DFT results

r2SCAN+D3(BJ)-ATM predicts that In2AlGa3P6 in P1 (remark: doubtful: it includes the strain energy of another functional's geometry) has a formation energy from the elements of -0.49 eV atom⁻¹. PBEsol predicts that AlSn2GeC3N in Pm has a formation energy from the elements of 0.25 eV atom⁻¹. r2SCAN gives MgZn4O5 in R3m a formation energy from the elements of -1.87 eV atom⁻¹. rVV10 predicts that ZnMoO4 in I41/a has a formation energy from the elements of -1.90 eV atom⁻¹. When ZnMoO4 (P-1) is measured, the formation enthalpy is -1139.7 kJ/mol, or -1.9687 eV/atom. PBEsol predicts that ordered Cs0.5K0.5CaSb in P4mm has a formation energy from the elements of -0.82 eV atom⁻¹. vdW-DF2 gives Sr2ScNbO6 in Fm-3m a formation energy from the elements of -3.53 eV atom⁻¹. LDA predicts that Mn2B in I4/mcm (remark: doubtful: it includes the strain energy of another functional's geometry) has a formation energy from the elements of -0.48 eV atom⁻¹. In experiments on Mn2B (I4/mcm), the formation enthalpy is -91.6 kJ/mol (tetragonal, 298 K). HSE06 gives SrCu4Sb2 in R-3m a formation energy from the elements of -0.38 eV atom⁻¹. LDA predicts that InPbSb2 in R-3m (remark: doubtful: it includes the strain energy of another functional's geometry) has a formation energy from the elements of 0.03 eV atom⁻¹. r2SCAN predicts that Ca4CuZn in P4/mmm has a formation energy from the elements of -0.08 eV atom⁻¹. HSE06 gives Rh2Au3 in I4/mmm (remark: doubtful) a formation energy from the elements of 0.15 eV atom⁻¹. WC gives Nb3Ta4Mo in P4/mmm (remark: doubtful: it includes the strain energy of another functional's geometry) a formation energy from the elements of -0.04 eV atom⁻¹. LDA gives CdZnO2 in I41/amd (remark: doubtful: it includes the strain energy of another functional's geometry) a formation energy from the elements of -1.28 eV atom⁻¹. PBEsol gives TaSi2C3 in P3m1 a formation energy from the elements of 0.00 eV atom⁻¹. PET-OMat-S (machine-learned potential) predicts that YAlIn2N4 in P-42m has a formation energy from the elements of -0.65 eV atom⁻¹. HSE06 gives Cu2AgB in R3m (remark: doubtful: it includes the strain energy of another functional's geometry) a formation energy from the elements of 0.50 eV atom⁻¹. r2SCAN predicts that SrCuGe3 in I4mm has a formation energy from the elements of -0.34 eV atom⁻¹. PBEsol gives Mg3Au2In in P4/mmm a formation energy from the elements of -0.44 eV atom⁻¹. SevenNet-0+D3(BJ) (machine-learned potential) predicts that K2CdGeTe4 in I-4 (remark: doubtful: it relaxed to a cell whose proportions differ from the given one's by over 8%) has a formation energy from the elements of -0.56 eV atom⁻¹. WC gives AlVO4 in C2/m (remark: doubtful: it includes the strain energy of another functional's geometry) a formation energy from the elements of -2.73 eV atom⁻¹. BEEF-vdW predicts that TiRhCuAl in F-43m has a formation energy from the elements of -0.61 eV atom⁻¹. SOGGA predicts that AgCuCdGeSeS3 in P1 has a formation energy from the elements of -0.34 eV atom⁻¹. PBEsol+D3(BJ) predicts that ZnCdSb4 in Pc (remark: doubtful: it includes the strain energy of another functional's geometry) has a formation energy from the elements of 0.16 eV atom⁻¹. PET-OMat-S (machine-learned potential) predicts that ordered ZnS0.25Te0.75 in Amm2 has a formation energy from the elements of -0.51 eV atom⁻¹. r2SCAN+SOC gives ZrTiSi4 in C2/m (remark: doubtful: it includes the strain energy of another functional's geometry) a formation energy from the elements of -0.31 eV atom⁻¹. optB88-vdW gives Ta4AuC2As in P-6m2 (remark: doubtful: it includes the strain energy of another functional's geometry) a formation energy from the elements of -0.58 eV atom⁻¹. PBEsol predicts that LiCN in Pmmn has a formation energy from the elements of -0.18 eV atom⁻¹. In the lab, LiCN (Pnma) shows a formation enthalpy of -121 kJ/mol. N12 gives Ba2Zn3Sn in Pmm2 a formation energy from the elements of -0.20 eV atom⁻¹. MS1 predicts that Ag2ZnGeTe4 in I-4 (remark: doubtful: it includes the strain energy of another functional's geometry) has a formation energy from the elements of -0.18 eV atom⁻¹. PBEsol gives Hf4RhZn in P4/mmm a formation energy from the elements of -0.40 eV atom⁻¹. PET-OMat-S (machine-learned potential) predicts that Ni2InSn in P63/mmc has a formation energy from the elements of -0.14 eV atom⁻¹. LDA predicts that Zr3Co4Zn in R-3m (remark: doubtful: it includes the strain energy of another functional's geometry) has a formation energy from the elements of -0.30 eV atom⁻¹.